Task: estimate the TASK result for H interstitial near the amorphous HfO$_2$/amorphous In$_3$GaZn$_2$O$_8$ interface (site in a-In$_3$GaZn$_2$O$_8$ at 3.0 Å from interface no. 1, bound to 1 O in the +1 state and to 1 Hf plus 1 Zn in the -1 state) (remark: one site in one model; shallow levels aren't counted).
Answer: stable charge state across the a-In$_3$GaZn$_2$O$_8$ band gap 1 e